Calculated properties

We ran ωB97M-V/SMD//B3LYP-D4 with no outer waters on [Ni(HS)(H2O)5]+ in aqueous media (octahedral, triplet; ligand, in any protonation state: sulfide) and found that its Wiberg bond order from Ni to HS is 0.38, its lowest Wiberg bond order from Ni to water is 0.13 and its highest Wiberg bond order from Ni to water is 0.15.
When the isolated neutral Si–Nb diatomic system (lowest-energy state found, with respect to the isolated atoms) is calculated with scalar-relativistic MP2 (remark: not checked against measurements), the interaction energy (0.25 Å apart) is 6475.9 eV, the interaction energy (0.3 Å apart) is 4223.1 eV, the interaction energy (0.35 Å apart) is 2913.9 eV, the interaction energy (0.4 Å apart) is 2100.8 eV, the interaction energy (0.45 Å apart) is 1534.7 eV and the interaction energy (0.5 Å apart) is 1118.2 eV.
We ran HSE06 on V_Si near the interface of 4H-SiC with SiO2 on both polar c-plane faces (0.7 Å into the 4H-SiC from interface 1, the Si face, (0001), of 4H-SiC against SiO2, at a site bonded to 3 C + 1 O) (remark: one site in one model; the defect moves or rebonds away from this site) and found that its net spin moment (charge state +2) is 0.00 μB and its shortest distance across the vacancy, O-C (charge state +2) is 1.30 Å.
We ran r²SCAN on an O atom (bonded to 3 Ga; 3.69 Å from the defect) at an O vacancy (charge +2; the missing O was bonded to 2 Ga and 2 Zn; nearest metals Ga at 2.2 Å, Ga at 2.4 Å, Zn at 2.5 Å, Zn at 2.7 Å and Ga at 3.0 Å) in amorphous ternary oxide containing gallium and zinc in a mole ratio of 5 to 1 (remark: not checked against measurements; a learned potential made the glass; includes a lasting rearrangement of the glass; without the cell's charged background, about 0.2 eV higher per unit of positive charge; with the core hole its sign may differ) and found that its initial-state O 1s binding-energy shift (relative to its element's mean in the defect-free film) is 0.57 eV and its initial-state O 1s binding-energy shift (relative to the same atom without the defect) is 0.41 eV.
We ran ωB97M-V//r2SCAN+rVV10 on the reaction O-H* + MoO2Br2 → O-MoOBr2(OH)* on amorphous Al2O3 with 7.2×10¹⁴ OH/cm² (surface cell area 1.11 nm²) (remark: not checked against measurements; one patch of a glass that a learned potential made; the slab has a lower form) and found that its reaction energy (from the separated reactants to the adsorbed products) is -0.99 eV.
We ran ωB97X-D3(BJ) on gaseous CHClBr (name: bromochloromethyl radical) and found that its Hirshfeld charge on the C atom is -0.08 e, its Hirshfeld charge on the H atom is 0.07 e, its Hirshfeld charge on the Cl atom is 0.00 e, its Hirshfeld charge on the Br atom is 0.01 e, its Hirshfeld spin population on the C atom is 0.65 and its Hirshfeld spin population on the H atom is 0.04.
When a slab model of the monoclinic ZrO2 (-111) surface (P21/c, free-standing, 8 cation layers) (each surface carrying 4 added H2O per 44 Å²) is calculated with LDA on r2SCAN+rVV10 geometries (remark: not checked against measurements), the energy relative to the bulk monoclinic (P21/c) phase and free H2O at 0 K is -140.0 meV per cation.
When the reaction HfCp(NMe2)3 → Hf(C5H5)(NMe2)2* + NMe2* (HfCp(NMe2)3 = (cyclopentadienyl)tris(dimethylamido)hafnium) at a full inhibitor layer of thiophene (bound by thiophene → C4H4S*; 2.5 per nm²), less one molecule per cell, on bare ruthenium(0001) (surface cell area 1.57 nm²) is calculated with rev-vdW-DF2//r2SCAN+rVV10 (remark: not checked against measurements), the reaction energy (from the separated reactants to the adsorbed products) is 0.01 eV.
When the aqueous conversion of [MoO2(C2H3O3)(OH)(H2O)] (octahedral, singlet, ligand bound by 1 alcohol OH and 1 carboxyl O, protonated at coordinated alcohol O) to [MoO2(C2H2O3)(H2O)2] (octahedral, singlet, ligand bound by 1 alcohol O and 1 carboxyl O) (balanced by liquid water; ligand, in any protonation state: glycolate) is calculated with ωB97M-V/SMD//B3LYP-D4 with 12 explicit outer waters and a learned potential's vibrations (remark: not checked against measurements; unsure by about 10 kJ/mol), the standard Gibbs energy change at 25 °C is 13.0 kJ/mol.
We ran r2SCAN-D4/SMD//B3LYP-D4 on the cleavage of the Si–Si bond in the Si cluster model Si(OH)F2-SiH3 by aqueous HF2⁻ (microsolvated by 3 extra waters, 1 mol/L etchant, associative route) (remark: this method missed its lab check; the change with temperature is unreliable) and found that its log10 of the Eyring rate per bond in s⁻¹ (80 °C, 1 mol/L of etchant) is 4.4.
When MoCl5 adsorbed on a full inhibitor layer of acetic acid (bound by AcOH + OH* → C2H3O2* + H2O; 5.6 per nm²) on Cu2O(100) with 5.6 bridging OH/nm² (model of native copper oxide) (surface cell area 1.43 nm²) is calculated with r2SCAN+rVV10 (remark: its electronic state is in doubt), the shortest distance from the molecule's Mo to an inhibitor's O is 2.24 Å, the height of the precursor's Mo above the undisturbed layer's top heavy atom is 1.2 Å and the net Bader charge of the adsorbed molecule is -0.37 e.
We ran B2GP-PLYP-D3(BJ)//ωB97X-D3(BJ) on the gas-phase electron–GaFCl2 collision process yielding the GaCl2⁺ fragment ion, a neutral F atom and 2 free electrons (remark: not checked against measurements) and found that its thermochemical threshold energy at 0 K is 13.28 eV.
We ran r²SCAN on the H(i)–C(i) center in 4H-silicon carbide (4H polytype, charge 0, Cs symmetry, local vibrational mode: the 7th highest of 7, in a phonon gap) (remark: its lab check passed, but had no case like this) and found that its harmonic wavenumber is 679 cm-1, its harmonic wavenumber (D in place of the defect's H) is 670 cm-1 and its harmonic wavenumber (¹³C in place of ¹²C at the defect's C) is 670 cm-1.
When the F(i)–N(O) center in α-quartz silicon dioxide [P3_221] (charge -1, spin 1/2, about C1 symmetry, nucleus: N with 2 Si at 1.69 to 1.73 Å, part of the defect and with the most spin) is calculated with HSE06, the principal ¹⁴N hyperfine value (smallest in size) is -11.8 MHz, the principal ¹⁴N hyperfine value (middle in size) is -12.9 MHz, the principal ¹⁴N hyperfine value (largest in size) is 108 MHz and the core-polarization part of the isotropic ¹⁴N hyperfine coupling is -39.7 MHz.
When an O atom (neighbours In at 2.10 Å (which has 5 O), In at 2.18 Å (5 O), In at 2.18 Å (5 O), In at 2.52 Å (6 O)) in amorphous In-Ga-Zn oxide (In:Ga:Zn = 10:1:1) (defect-free, quenched sample 3, 1 eV broadening, energy scale calibrated to ZnO's measured peak) is calculated with LAK with a full core hole on r2SCAN geometries (remark: such values missed their lab check; a learned potential made the glass), the onset of the O K-edge absorption (where the cross-section reaches 0.25 Mb) is 531.52 eV, the centroid of the O K-edge absorption (over 528 to 548 eV) is 538.36 eV, the peak energy of the O K-edge absorption (1st of 3 peaks) is 533.2 eV, the peak energy of the O K-edge absorption (2nd of 3 peaks) is 535.9 eV and the peak energy of the O K-edge absorption (3rd of 3 peaks) is 537.5 eV.
We ran r²SCAN on layer-doped Pca21 HfO2 (Y cation fraction 12.5%, adjacent cation planes parallel to the ab plane filled in succession, charge compensated by vacancies on 3.12% of the O sublattice) (fully relaxed (zero stress), Hf28Y4O62 supercell, single ferroelectric domain, Voigt axes 1 ∥ long lattice vector and 3 ∥ P counted from fluorite) (remark: not checked against measurements; a more distorted form of the stress-free polar phase is lower) and found that its elastic constant C44 is 84 GPa, its elastic constant C55 is 78 GPa and its elastic constant C66 is 108 GPa.
When N on O's site in amorphous InGaZnO4 (at an O site originally bonded to Ga at 1.92 Å, Zn at 2.00 Å, Ga at 2.11 Å, In at 2.25 Å) is calculated with r²SCAN (remark: a learned potential made the glass; not checked against measurements, and a related check on crystals missed; one site in one model), the transition level above valence band (+1/-1) is 0.48 eV.
When randomly placed Al atoms on Cu sites in Cu3Al [Pmmn] (6.2 per 100 lattice sites, or 8% of the Cu sites, atoms at rest, averaged over directions) is calculated with PBEsol + Kubo-Greenwood (remark: not checked against measurements), the residual resistivity is 10.3 μΩ cm and the residual resistivity per defect concentration is 1.6 μΩ cm per % of sites.
When a top Zn atom (originally bonded to 3 O) carrying 2 Cl and 2 NMe3 (the surface has 2 H on its O atoms) on bare wurtzite ZnO(10-10) (1.34 nm² cell) is calculated with r2SCAN+rVV10 (remark: a state may be metastable), the Bader charge of the Zn atom is 1.23 e, the total Bader charge of the ligands is -1.14 e, the outward displacement of the Zn atom is 2.44 Å, the length of the Zn atom's shortest bond to the surface is 1.96 Å and the number of the Zn atom's remaining bonds to the surface is 1.
We ran r2SCAN + a Boltzmann size-effect model on rocksalt tin arsenide (monocrystalline with (110) top facet, current flow along [1-10], zero surface specularity) (remark: not checked against measurements; its bulk resistivity comes from a calculation that missed its lab check; the phonons aren't converged) and found that its square-wire resistivity at 295 K (5 nm wide) is 30.4 μΩ cm, its square-wire resistivity at 295 K (10 nm wide) is 19.6 μΩ cm and its square-wire resistivity at 295 K (20 nm wide) is 14.2 μΩ cm.
When the aqueous cleavage of the Si-N bond of Si(NH2)3-NH2 (a cluster model of silicon nitride) by F⁻ (3 further explicit waters, etchant at 1 mol/L, associative path) is calculated with DLPNO-CCSD(T)/CBS//B3LYP-D4 plus ωB97M-V/SMD solvation (remark: this method missed its lab check), the Gibbs energy of the reactant complex relative to the separated reactants (25 °C) is 28.2 kJ/mol, the Gibbs energy of the first transition state relative to the separated reactants (Si-F forms, 25 °C) is 80.3 kJ/mol, the Gibbs energy of the first intermediate relative to the separated reactants (adduct, 25 °C) is 56.0 kJ/mol, the Gibbs energy of the second transition state relative to the separated reactants (H transfer, 25 °C) is 60.0 kJ/mol, the Gibbs energy of the second intermediate relative to the separated reactants (adduct, 25 °C) is 40.2 kJ/mol and the Gibbs energy of the third transition state relative to the separated reactants (Si-N breaks, 25 °C) is 66.1 kJ/mol.
We ran HSE06 on r2SCAN geometries on an O atom (bonded to 2 In and 1 Ga; 3.53 Å from the defect) at an O vacancy (charge 0; the missing O was bonded to 4 In; nearest metals In at 1.9 Å, In at 2.1 Å, In at 2.2 Å, Ga at 3.3 Å and In at 3.6 Å) in amorphous ternary oxide containing indium and gallium in a mole ratio of 1 to 2 (remark: such values missed their lab check; a learned potential made the glass) and found that its quadrupole coupling C_Q of ¹⁷O is 6.13 MHz.
We ran PBEsol on B at the (530)[001] Σ17 symmetric tilt GB in bcc Mo (solute coverage of one atom per 0.87 nm²) (remark: the same calculation in r2SCAN missed its lab check) and found that its segregation energy from an interstitial site in bulk Mo (negative if bound) (most stable site) is -3.19 eV.
We ran HSE06 on r2SCAN geometries on an O atom (bonded to 1 In, 1 Ga and 1 Zn; 3.25 Å from the defect) at interstitial H (charge +1; as a hydroxyl; nearest metals Ga at 2.3 Å, Zn at 2.4 Å, Zn at 2.7 Å, Zn at 2.7 Å and Ga at 3.2 Å) in In-Ga-Zn oxide (amorphous, 1:3:2 metal atomic ratio) (remark: such values missed their lab check; a learned potential made the glass) and found that its quadrupole coupling C_Q of ¹⁷O is 5.49 MHz.